Calculated properties

Within LAK, RbNa2Sc3S6 in Cm (on the lattice of RbNa2Sc3Se6) (remark: doubtful: a control may not isolate what it is meant to, or may not be quite as described) is found to have a calculated electronic band gap of 2.70 eV.
Cs2AgRhF6 in Fm-3m was studied in PBEsol+DMFT, where its calculated electronic band gap equals 2.08 eV.
Within r²SCANh, the cesium sodium bismuth bromide CsNa2BiBr6 in R3 (+2.4% (0001) biaxial strain) is found to have a calculated electronic band gap of 4.41 eV.
Experiment gives SiTe (amorphous) an optical gap of 1.24 eV (mobility edge to mobility edge transition, pump-probe reflectivity). Within rSCAN, silicon monotelluride in P63/mmc is found to have a calculated electronic band gap of 0.00 eV.
the Ti-V compound TiV3 in P4/mmm was studied in N12-SX, where its calculated electronic band gap equals 0.00 eV.
Within HSE06, IrRhZnGa in F-43m is found to have a calculated electronic band gap of 0.00 eV.
the Pt-Cd compound PtCd3 in Pmmm was studied in HISS, where its calculated electronic band gap equals 0.00 eV.
Ca4MgTe2S3 in Imm2 was studied in MS-PBEl, where its calculated electronic band gap equals 2.24 eV.
Within DD-r²SCANH+SOC, KInH2F4 in I422 is found to have a calculated electronic band gap of 6.38 eV.
BaCdH2O2F2 in Pm was studied in LC-ωPBE, where its calculated electronic band gap equals 10.48 eV.
Within GW (G0W0@PBEsol), MgZn5Te6 in P3m1 is found to have a calculated electronic band gap of 2.20 eV.
the rubidium gold iodide Rb4AuI3 in Cmmm (at p = 2 GPa) was studied in LDA, where its calculated electronic band gap equals 3.32 eV.